DFT results

An H atom (neighbours Zn at 1.69 Å (which has 3 O), Ga at 1.73 Å (4 O); nearest O at 2.51 and 2.53 Å) at an O vacancy holding two H (charge 0; as two H on metals; the missing O was bonded to 2 Ga and 1 Zn; nearest metals Ga at 1.8 Å, Zn at 1.9 Å, Ga at 2.2 Å, Zn at 3.2 Å and Ga at 3.2 Å) in amorphous Ga-Zn-O with Ga:Zn = 1:1 was studied in LAK on r2SCAN geometries (remark: such values missed their lab check, which had only other elements; a learned potential made the glass), where its quadrupole coupling C_Q of ²H equals 0.083 MHz and its field-gradient asymmetry η equals 0.03. Within HSE06 on r2SCAN geometries, an H atom (neighbours Ga at 1.54 Å (which has 3 O); nearest O at 2.66 and 2.68 Å) at an O vacancy holding one H (charge -1; as H on metal; the missing O was bonded to 2 In and 1 Ga; nearest metals In at 1.8 Å, In at 2.1 Å, Ga at 2.1 Å, In at 3.7 Å and Ga at 3.7 Å) in amorphous In-Ga-O with In:Ga = 1:1 (remark: such values missed their lab check, which had only other elements; a learned potential made the glass; metals trap two of the electrons, and in HSE06 such forms are almost never as stable as charge +1) is found to have a quadrupole coupling C_Q of ²H of 0.083 MHz and a field-gradient asymmetry η of 0.08. An H atom (neighbours Zn at 1.76 Å (which has 4 O), In at 1.98 Å (6 O), Zn at 2.12 Å (4 O); nearest O at 2.52 and 2.56 Å) at interstitial H (charge -1; as H on metal; nearest metals Zn at 1.8 Å, In at 2.0 Å, Zn at 2.1 Å, Ga at 3.1 Å and Ga at 3.4 Å) in amorphous InGaZnO₄ quenched at 3 K/ps was studied in LAK on r2SCAN geometries (remark: such values missed their lab check, which had only other elements; a learned potential made the glass; usually not the lowest form at this charge; includes a lasting rearrangement of the glass), where its quadrupole coupling C_Q of ²H equals 0.029 MHz and its field-gradient asymmetry η equals 0.66. Within r2SCAN meta-GGA, an H atom (of a hydroxyl; nearest O at 0.991 and 1.75 Å; its O has In at 2.17 Å (which has 5 O), In at 2.23 Å (6 O)) at interstitial H (charge -1; as a hydroxyl; nearest metals In at 2.6 Å, In at 2.8 Å, Ga at 2.9 Å, Ga at 3.0 Å and Ga at 3.4 Å) in amorphous In-Ga-O with In:Ga = 1:2 (remark: such values missed their lab check, which had only other elements; a learned potential made the glass; metals trap two of the electrons, and in HSE06 such forms are almost never as stable as charge +1) is found to have a quadrupole coupling C_Q of ²H of 0.219 MHz and a field-gradient asymmetry η of 0.06. An H atom (of a hydroxyl; nearest O at 1.008 and 1.64 Å; its O has Ga at 1.89 Å (which has 4 O), Ga at 2.05 Å (5 O)) at interstitial H (charge -1; as a hydroxyl; nearest metals Ga at 2.3 Å, Ga at 2.5 Å, Ga at 2.6 Å, Zn at 3.1 Å and Zn at 3.1 Å) in amorphous Ga-Zn oxide (Ga:Zn = 1:2) was studied in HSE06 on r2SCAN geometries (remark: such values missed their lab check, which had only other elements; a learned potential made the glass; metals trap two of the electrons, and in HSE06 such forms are almost never as stable as charge +1), where its quadrupole coupling C_Q of ²H equals 0.178 MHz and its field-gradient asymmetry η equals 0.10. Within LAK on r2SCAN geometries, an H atom (neighbours Ga at 1.75 Å (which has 4 O), Zn at 1.85 Å (4 O), In at 2.04 Å (5 O); nearest O at 2.40 and 2.49 Å) at interstitial H (charge -1; as H on metal; nearest metals Ga at 1.8 Å, Zn at 1.9 Å, In at 2.0 Å, Ga at 3.3 Å and Zn at 3.7 Å) in amorphous multicomponent oxide with In, Ga and Zn cations in a mole ratio of 2:2:1 (remark: such values missed their lab check, which had only other elements; a learned potential made the glass; usually not the lowest form at this charge) is found to have a quadrupole coupling C_Q of ²H of -0.035 MHz and a field-gradient asymmetry η of 0.56. Within r2SCAN meta-GGA, an H atom (of a hydroxyl; nearest O at 0.977 and 2.11 Å; its O has Ga at 1.87 Å (which has 4 O), In at 2.21 Å (6 O), Zn at 2.30 Å (5 O)) at interstitial H (charge +1; as a hydroxyl; nearest metals Ga at 2.4 Å, Zn at 2.7 Å, In at 2.7 Å, Ga at 2.8 Å and In at 3.0 Å) in amorphous In-Ga-Zn oxide (In:Ga:Zn = 1:2:1) (remark: such values missed their lab check, which had only other elements; a learned potential made the glass) is found to have a quadrupole coupling C_Q of ²H of 0.261 MHz and a field-gradient asymmetry η of 0.06. An H atom (neighbours Ga at 1.57 Å (which has 3 O), Zn at 1.88 Å (4 O); nearest O at 2.61 and 2.62 Å) at an O vacancy holding one H (charge +1; as H on metal; the missing O was bonded to 2 Ga and 1 Zn; nearest metals Ga at 1.8 Å, Zn at 2.0 Å, Ga at 2.5 Å, Zn at 3.1 Å and Ga at 3.3 Å) in amorphous Ga-Zn-O with Ga:Zn = 2:1 was studied in LAK on r2SCAN geometries (remark: such values missed their lab check, which had only other elements; a learned potential made the glass), where its quadrupole coupling C_Q of ²H equals 0.099 MHz and its field-gradient asymmetry η equals 0.04. An H atom (neighbours Zn at 1.65 Å (which has 3 O), Zn at 1.72 Å (3 O); nearest O at 2.82 and 2.86 Å) at an O vacancy holding one H (charge +1; as H on metal; the missing O was bonded to 1 In, 1 Ga and 2 Zn; nearest metals Zn at 2.0 Å, Zn at 2.0 Å, In at 2.5 Å, Ga at 2.9 Å and Ga at 3.2 Å) in amorphous In-Ga-Zn oxide (In:Ga:Zn = 3:1:2) was studied in HSE06 on r2SCAN geometries (remark: such values missed their lab check, which had only other elements; a learned potential made the glass), where its quadrupole coupling C_Q of ²H equals 0.048 MHz and its field-gradient asymmetry η equals 0.81. Within HSE06 on r2SCAN geometries, an H atom (neighbours Zn at 1.71 Å (which has 3 O), Zn at 1.75 Å (3 O); nearest O at 2.89 and 2.90 Å) at an O vacancy holding one H (charge +1; as H on metal; the missing O was bonded to 4 Zn; nearest metals Zn at 1.8 Å, Zn at 1.8 Å, Zn at 2.4 Å, Zn at 2.9 Å and Zn at 3.1 Å) in amorphous In-Zn-O with In:Zn = 1:5 (remark: such values missed their lab check, which had only other elements; a learned potential made the glass) is found to have a quadrupole coupling C_Q of ²H of 0.045 MHz and a field-gradient asymmetry η of 0.82. Within LAK on r2SCAN geometries, an H atom (neighbours Zn at 1.65 Å (which has 3 O), Zn at 1.77 Å (4 O); nearest O at 2.55 and 2.66 Å) at an O vacancy holding one H (charge -1; as H on metal; the missing O was bonded to 4 Zn; nearest metals Zn at 1.9 Å, Zn at 2.1 Å, Zn at 2.1 Å, Zn at 2.8 Å and Zn at 3.0 Å) in amorphous multicomponent oxide with In, Ga and Zn cations in a mole ratio of 1:1:4 (remark: such values missed their lab check, which had only other elements; a learned potential made the glass; it may ionize in a larger cell; metals trap two of the electrons, and in HSE06 such forms are almost never as stable as charge +1) is found to have a quadrupole coupling C_Q of ²H of 0.053 MHz and a field-gradient asymmetry η of 0.63. An H atom (neighbours In at 1.83 Å (which has 3 O), In at 2.02 Å (5 O); nearest O at 2.70 and 2.71 Å) at an O vacancy holding one H (charge -1; as H on metal; the missing O was bonded to 2 In and 2 Zn; nearest metals In at 2.1 Å, Zn at 2.2 Å, Zn at 2.3 Å, In at 2.4 Å and In at 2.8 Å) in amorphous In-Ga-Zn oxide (In:Ga:Zn = 4:2:3) was studied in HSE06 on r2SCAN geometries (remark: such values missed their lab check, which had only other elements; a learned potential made the glass; it may ionize in a larger cell; metals trap two of the electrons, and in HSE06 such forms are almost never as stable as charge +1), where its quadrupole coupling C_Q of ²H equals 0.050 MHz and its field-gradient asymmetry η equals 0.56.